formula & system & functional & remark & result \\
\hline
Ca interstitial in a-Ga$_{2}$O$_{3}$ & Fermi level at the middle of the band gap & DD-PBE0 on r²SCAN geometries & not checked against measurements; a learned potential made the glass & thermodynamically stable charge state 2 e \\
adsorbate-free Al(111) & surface Al atom (bonded to 6 Al, and to Cl of the adsorbate; 0.3 Å above the adsorbate-free surface's top heavy atom) beside the adsorbed product of the step WCl5 → WCl4* + Cl*, surface coverage 0.91 nm⁻² & r²SCAN ΔSCF on r²SCAN+rVV10 geometries & its lab check passed, but had no case like this; the product may have lower forms & Al 2p3/2 BE (vs. E$_{F}$, one-point calibration to experiment) 73.01 eV; Al 2p3/2 core-level shift with respect to the substrate line 0.36 eV; initial-state Al 2p3/2 chemical shift referenced to the substrate signal 0.27 eV; Al 2p3/2 final-state shift vs. the substrate line 0.09 eV \\
Si$_{0.5}$Ge$_{0.5}$(100) with OH bonded to each dimer's Si and H bonded to its Ge, alternating from side to side along the dimer row & band of the bend of OH bonded to Si (mixed with the Si-O stretch of OH bonded to Si; motion of the slab's own bonds; 2 modes per cell) at the reacting site after the step O-H* + MoO2Cl2 → O-MoO2Cl* + HCl, cell area 1.2 nm² & rev-vdW-DF2 & one random arrangement of the alloy; the product may have lower forms & intensity-weighted band center in the harmonic approximation 915 cm⁻¹ \\
zero-bias MIM junction of FE Hf$_{0.5}$Zr$_{0.5}$O$_{2}$(001) (Pca2_1) with Mo(110) on both sides & 8 cation planes thick, ordered alloy, bcc Mo strained to fit the film, abrupt single-domain model, polarization counted from cubic fluorite, with Zr in place of all the outermost cations at its top interface, polarized toward the top interface & r²SCAN+rVV10 & not checked against measurements & normalized out-of-plane polarization P/P$_{bulk}$ in the middle of the film 108 % \\
indium gallium oxide (amorphous, 1 In per 1 Ga) & O atom (neighbours Ga at 1.83 Å (which has 4 O), Ga at 1.94 Å (4 O), In at 2.08 Å (5 O); 2.47 Å from the defect) at interstitial H (charge -1; as H on metal; nearest metals Ga at 1.6 Å, In at 2.0 Å, Ga at 2.7 Å, In at 2.7 Å and Ga at 3.3 Å) & LAK on r²SCAN geometries & such values missed their lab check; a learned potential made the glass; usually not the lowest form at this charge & electric quadrupole coupling constant C_Q of the O-17 nucleus 5.10 MHz; η$_{Q}$ 0.17 \\
InGaZnO4 (R3m) with Te on 11.1% of the Ga sites (1.4×10²¹ cm⁻³) & crystal with Ga and Zn in separate layers, periodic array of neutral dopants, at the undoped r2SCAN lattice, site symmetry m, no spin-orbit coupling & DFT (r2SCAN) & not checked against measurements; another form is close in energy, and other methods may prefer it; the conduction band edge is ill-defined & ΔE on doping of the lowest split CBM level (minority spin) -1.513 eV; minority-spin spectral weight of the lowest CBM sublevel 31 %; doping-induced energy shift of the second-lowest CBM sublevel, minority spin 0.502 eV; minority-spin spectral weight of the second-lowest CBM sublevel 64 % \\
HCHO* dissociation to CH$_{2}$* + O* on Cl/Ir(111) with 7.8 Cl atoms/nm² & surface cell area 1.03 nm² & r²SCAN+rVV10//rev-vdW-DF2 & the same calculation in rev-vdW-DF2 missed its lab check on clean surfaces' barriers; the layer rearranges into a higher form than its reference, and a lower one may exist; an adsorbed state may be short-lived; the barrier may be too high, as the path starts above the reactants' lowest state; the search may have missed a lower arrangement of the layer; a lower path, on which other bonds change too, may exist & transition-state energy relative to the adsorbed reactant 2.36 eV \\
gaseous Ge(OH)(OtBu) & name: (tert-butoxo)(hydroxo)germanium & binary-encounter-Bethe (BEB) theory on G0W0 levels//ωB97X-D3(BJ) & this method missed its lab check & maximum total ionisation cross section by electron impact 18.5 Å² \\
H transfer to the surface, AlH$_{2}$(N(CH$_{3}$)$_{2}$)* → AlH(N(CH$_{3}$)$_{2}$)* + H*, on Al-terminated Ni$_{2}$Al$_{3}$(10-11) & - & harmonic transition-state theory on rev-vdW-DF2 & this method missed its lab check on barriers & base-10 logarithm of the forward reaction rate constant in s⁻¹ at 200 °C 8.0; base-10 logarithm of the forward reaction rate constant in s⁻¹ at 300 °C 8.9; base-10 logarithm of the forward reaction rate constant in s⁻¹ at 400 °C 9.6; base-10 logarithm of the per-site reverse rate constant in s⁻¹ at 300 °C and unit coverages 9.3; log10 of the reactive sticking coefficient at 300 °C 0.0 \\
the reaction CH3OH* → CH2OH* + H* on Ru(0001) precovered with 0.6 cymene per nm² & 1.59 nm² cell, cymene: p-cymene & rev-vdW-DF2 & this method missed its lab check on clean surfaces' barriers; the clean surface's cell may differ in width & difference in gas-referenced transition-state energy between the covered and clean surfaces (covered − clean) 0.09 eV \\
(100) surface of TiN, initially bare, with 11.2 oxygen atoms added per square nanometer & recoil ejection of Ti from the surface, Ti kicked along the outward surface normal with 23.52 eV, bonded by 1 Ti-N and 4 Ti-O bonds, 0.42 Å beneath the topmost atom, 0.71 nm² supercell, T = 0 K, single trajectory & r²SCAN molecular dynamics & - & increase in potential energy at t = 53.42 fs 15.56 eV; increase in potential energy at t = 66.7 fs 17.13 eV; increase in potential energy at t = 81.44 fs 17.64 eV; increase in potential energy at t = 94.71 fs 17.99 eV; increase in potential energy at t = 111.42 fs 18.26 eV \\
amorphous InGaZnO4 with 6.9 OH per nm² & band of the Si-O stretch of O bonded to Ga and Si (mixed with the scissor of SiH2 bonded to two O; one mode per cell) at the reacting site after the step O-SiH3* + H2O → O-SiH2(OH)* + H2 (earlier: SiH3(NiPr2) binds at O-H and loses NiPr2 as HNiPr2), 1.2 nm² cell & rev-vdW-DF2 & not checked against measurements; one small patch, and a learned potential made the glass; the product may have lower forms & absolute IR intensity A per cell (E-field perpendicular to the surface) 3.5 km/mol \\
Si(100)-(2×1), with one F on each dimer atom & etch step (*Si)SnF3 → *SiF + SnF2(g) (SnF2 leaving; once the site has reacted with 2 F2; Sn in place of the reacting Si atom), 1.18 nm² cell & RPBE//r²SCAN+rVV10 & r2SCAN+rVV10 missed its lab check on barriers & forward barrier height ΔE‡ 0.30 eV; overall energy barrier (largest increase from any state to a subsequent one, including desorption) 0.30 eV \\
Ge(GeH$_{3}$)$_{3}$-GeH$_{3}$ + F⁻ + NH$_{4}$⁺ in water, Ge-Ge bond cleavage (cluster model of germanium) & reactants plus 3 explicit H2O, preformed etchant complex conc. 1 M, direct non-adduct route & r²SCAN-D4/SMD//B3LYP-D4 & this method missed its lab check; ωB97M-V's barriers for Ge and SiGe are far above those from measured etch rates & maximum Gibbs energy rise from the reactants or any minimum to a later transition state at 25 °C 164.7 kJ/mol; log10 of the Eyring rate constant per bond (s⁻¹) at 25 °C and 1 M preassociated etchant -16.1 \\
interstitial Ti atom in amorphous hydrogenated silicon carbonitride, a-SiCN:H, containing 21 at.% H & Fermi level at the middle of the band gap & r²SCAN+rVV10 on r²SCAN geometries & not checked against measurements; the glass is a bond-switching model; no lower charge was tried; the guest binds to a flaw of the glass in some cells & thermodynamically stable charge state 0.00 e \\
amorphous In-Ga-Zn oxide (In:Ga:Zn = 1:2:1) & O atom (bonded to 2 Ga and 1 Zn; 3.90 Å from the defect) at an O vacancy holding two H (charge +2; as one H on metal and a hydroxyl; the missing O was bonded to 2 In, 1 Ga and 1 Zn; nearest metals Zn at 2.0 Å, In at 2.2 Å, In at 2.3 Å, Ga at 2.5 Å and In at 3.4 Å) & DFT (r2SCAN) & not checked against measurements; a learned potential made the glass; without the cell's charged background, about 0.2 eV higher per unit of positive charge; with the core hole its sign may differ & initial-state O 1s core-level binding energy shift relative to the O average in the defect-free film -0.30 eV; initial-state chemical shift of the O 1s XPS binding energy from the same atom's defect-free value -0.14 eV \\